First-principles data

| formula | case | theory | remark | ¹⁷⁷Hf isotropic hyperfine parameter a_iso [MHz] | dipolar ¹⁷⁷Hf hyperfine coupling constant T (A∥ = a_iso + 2T) [MHz] |
|---|---|---|---|---|---|
| baddeleyite-type hafnium dioxide | nearest-neighbor Al_Hf–Ta_Hf pair, charge +1, spin 1/2, about C1 symmetry, nucleus: Hf with 7 O at 2.03 to 2.31 Å, 2.31 Å from the atom with the most spin | hybrid DFT (HSE06) | a lower, rearranged state exists; the isotropic part lacks core polarization | -14.1 | -0.77 |